At the B3LYP-D4/C-PCM level, the second intermediate in the aqueous cleavage of the Si-C bond of SiF3-CH2Cl (a cluster model of a low-k film, as made or after a plasma) by OH⁻ (3 further explicit waters, etchant at 1 mol/L, associative path; at this point: adduct) shows a Si-C distance (bond to the leaving group) of 1.927 Å.

According to r²SCAN+rVV10, a single Co adatom on Ta(110) with Pb in a quarter of its top layer (remark: the adatom is metastable, as it's lower once it enters or rearranges the surface; functionals disagree on its spin; the added element's arrangement is assumed) has a distance to the nearest Ta atom (at its lowest site) of 2.45 Å, a height above the clean surface's outermost atom (at its lowest site) of 1.04 Å, a Bader charge (at its lowest site) of -0.54 e and a magnitude of its Hirshfeld spin moment (at its lowest site) of 1.56 μB.